orthorhombic Ag3Sn(001)/rhombohedral KPrO2(0001) junction; r2SCAN+rVV10 (remark: this method failed a lab check: work of separation); W_sep: 0.329 J m-2
orthorhombic CsO(013)/hexagonal MoTe2(0001) junction, coincidence cell 2; r2SCAN+rVV10; W_sep: 0.227 J m-2; shortest nearest-neighbor distance across the interface: 3.67 Å; interface dipole: -3.15 eV
CsCl-type YbPd(111)/hexagonal BN(0001) junction; r2SCAN+rVV10 (remark: this method failed a lab check: work of separation); W_sep: 0.490 J m-2
orthorhombic Ba2PdF6(100)/cubic InP(110) junction, coincidence cell 2; r2SCAN+rVV10; W_sep: 0.880 J m-2; shortest nearest-neighbor distance across the interface: 2.20 Å; interface dipole: -0.991 eV
tetragonal W5Si3(100)/monoclinic ScTaO4(010) junction; r2SCAN+rVV10 (remark: this method failed a lab check: work of separation); W_sep: 1.59 J m-2
cubic TaC(100)/tetragonal MgSiAs2(110) junction; r2SCAN+rVV10 (remark: this method failed a lab check: work of separation); W_sep: 1.01 J m-2
cubic BP(110)/cubic NaCl(110) junction; r2SCAN+rVV10; W_sep: 0.277 J m-2; shortest nearest-neighbor distance across the interface: 1.98 Å; interface dipole: 2.17 eV
fcc Ac(111)/cubic AcH2(111) junction; r2SCAN+rVV10; W_sep: 1.37 J m-2; shortest nearest-neighbor distance across the interface: 2.54 Å; work function difference (Ac minus AcH2): 0.770 eV
cubic LaPd3(100)/orthorhombic Ba2ZnAs2(010) junction; r2SCAN+rVV10 (remark: this method failed a lab check: work of separation); W_sep: 1.61 J m-2
F-43m ZnSe(100) on I-42m Cu2CdGeSe4(001); r2SCAN+rVV10; W_sep: 0.999 J m-2; shortest nearest-neighbor distance across the interface: 2.38 Å; interface dipole: 0.627 eV
P4/nmm CuMnAs(100) on P-3m1 MgCl2(0001); r2SCAN+rVV10 (remark: this method failed a lab check: work of separation); W_sep: 0.243 J m-2
Pm-3m NiAl(110) on P4/mbm V3B2(100), fit 2; r2SCAN+rVV10; W_sep: 3.97 J m-2; shortest nearest-neighbor distance across the interface: 2.02 Å; work function difference (NiAl minus V3B2): 0.687 eV
cubic IrP3(100)/cubic NaBr(100) junction; r2SCAN+rVV10; W_sep: 0.227 J m-2; shortest nearest-neighbor distance across the interface: 2.99 Å; interface dipole: 0.295 eV
Fm-3m BaS(100) on F-43m InAs(110), fit 2; r2SCAN+rVV10; W_sep: 0.483 J m-2; shortest nearest-neighbor distance across the interface: 2.71 Å; interface dipole: -1.86 eV
scheelite-type ZrGeO4(001)/orthorhombic ScAlN2(010) [wurtzite (10-10)] junction; r2SCAN+rVV10; W_sep: 1.74 J m-2; shortest nearest-neighbor distance across the interface: 2.05 Å; interface dipole: 1.67 eV
tetragonal Na2HgO2(001)/cubic Sc4C3(100) junction; r2SCAN+rVV10; W_sep: 1.56 J m-2; shortest nearest-neighbor distance across the interface: 1.80 Å; interface dipole: 0.0996 eV
P63/mmc RhTe(10-10) on I-42d AgAlTe2(101); r2SCAN+rVV10 (remark: this method failed a lab check: work of separation); W_sep: 0.488 J m-2
olivine-type Ca2GeO4(101)/tetragonal HgCdTe2(001) [zincblende (100)] junction; r2SCAN+rVV10; W_sep: 0.608 J m-2; shortest nearest-neighbor distance across the interface: 2.22 Å; interface dipole: -1.10 eV
cubic ScAl3(110)/hexagonal Hf3Al3C5(0001) junction, coincidence cell 2; r2SCAN+rVV10; W_sep: 2.56 J m-2; shortest nearest-neighbor distance across the interface: 2.58 Å; work function difference (ScAl3 minus Hf3Al3C5): 0.374 eV
Fm-3m Ag(111) on P63/mmc MoTe2(0001); r2SCAN+rVV10 (remark: this method failed a lab check: work of separation); W_sep: 0.834 J m-2
Fm-3m TiN(100) on I-42d MgGeP2(101); r2SCAN+rVV10 (remark: this method failed a lab check: work of separation); W_sep: 1.03 J m-2
skutterudite IrAs3(110)/cubic Mg2Sn(110) junction; r2SCAN+rVV10; W_sep: 1.69 J m-2; shortest nearest-neighbor distance across the interface: 2.61 Å; interface dipole: 0.386 eV
I4/mmm In(101) on Fd-3m LaNi2(111); r2SCAN+rVV10; W_sep: 2.22 J m-2; shortest nearest-neighbor distance across the interface: 2.55 Å; work function difference (In minus LaNi2): 0.725 eV
orthorhombic HfSi(210)/chalcopyrite CuBS2(101) junction; r2SCAN+rVV10 (remark: this method failed a lab check: work of separation); W_sep: 1.85 J m-2